Simulation summary

CsHSO₄ (space group P2₁/m, monoclinic)
functional: r2SCAN
bulk modulus: 19 GPa

Cs₂TlPaS₄ (space group P2/m, monoclinic)
functional: r2SCAN+rVV10
bulk modulus: 34 GPa